Crystal	Symmetry	Case	Method	Remark	Result
C8H6Te2	P21/c	-	rVV10	-	lowest optical-branch frequency at the BZ center (negative for an imaginary mode) 29.65 1/cm
Co5Ag3	Pmm2	-	PET-OMat-S (machine-learned potential)	-	lowest optical-branch frequency at the BZ center (negative for an imaginary mode) 49.97 1/cm
TaPt2Ni	Pmmn	-	MACE-MPA-0 (machine-learned potential)	-	lowest optical-branch frequency at the BZ center (negative for an imaginary mode) 77.76 1/cm
KRuS3	R-3m	-	MACE-MPA-0 (machine-learned potential)	-	lowest optical-branch frequency at the BZ center (negative for an imaginary mode) -79.19 1/cm
GeSiO4	C2221	+1% biaxial strain in the (010) plane	PBEsol	-	lowest optical-branch frequency at the BZ center (negative for an imaginary mode) 62.24 1/cm; average high-frequency dielectric constant 2.554; orientationally averaged refractive index in the long-wavelength limit 1.598
C13H16Ru	P-1	at 8 GPa	PET-OMAD-S+D3(BJ) (machine-learned potential)	-	lowest optical-branch frequency at the BZ center (negative for an imaginary mode) 79.63 1/cm
ordered Ge2Se2.5S0.5	C2/m	-	MACE-MPA-0 (machine-learned potential)	doubtful: it relaxed to a cell whose proportions differ from the given one's by over 8%	lowest optical-branch frequency at the BZ center (negative for an imaginary mode) -75.28 1/cm
CsRbZnH4	Cmcm	-	PET-OMat-S (machine-learned potential)	-	lowest optical-branch frequency at the BZ center (negative for an imaginary mode) -468.1 1/cm
Pd6Ge2Si	P-62m	-	PBEsol	-	lowest optical-branch frequency at the BZ center (negative for an imaginary mode) 65.02 1/cm
NiCo3	P4/mmm	-	MEAM (force field)	-	lowest optical-branch frequency at the BZ center (negative for an imaginary mode) 111.9 1/cm
Ti2Al5	R-3m	-	MACE-MPA-0 (machine-learned potential)	-	lowest optical-branch frequency at the BZ center (negative for an imaginary mode) 61.59 1/cm
AlGa	R-3m	-1.5% biaxial strain in the (0001) plane, other dimensions held	MACE-MPA-0 (machine-learned potential)	-	lowest optical-branch frequency at the BZ center (negative for an imaginary mode) 85.56 1/cm
Mo2GaC	R-3m	-	PET-MAD-S 1.6 (machine-learned potential)	-	lowest optical-branch frequency at the BZ center (negative for an imaginary mode) 88.39 1/cm
AlB4Sb3As2	R3m	-	PET-MAD-S 1.6 (machine-learned potential)	-	lowest optical-branch frequency at the BZ center (negative for an imaginary mode) 52.12 1/cm
HfTaAg	P4/nmm	-	PBEsol	-	lowest optical-branch frequency at the BZ center (negative for an imaginary mode) 75.53 1/cm
CsHgAlF6	P312	-	PET-MAD-S 1.6 (machine-learned potential)	-	lowest optical-branch frequency at the BZ center (negative for an imaginary mode) 45.75 1/cm